Computed values

[GGA-PBE] ordered Sn₀.₁Ge₀.₂Si₀.₇ in R3m, +1.5% equibiaxial strain in (0001): E_strain = 5.286 meV/atom, average in-plane stress (σxx + σyy)/2 (tensile > 0) = 2.505 GPa
[r²SCAN] indium aluminum oxide InAlO₃ in P6₃/mmc, +0.75% equibiaxial strain in (0001): perpendicular strain ε⊥ along the (0001) normal = -0.654 %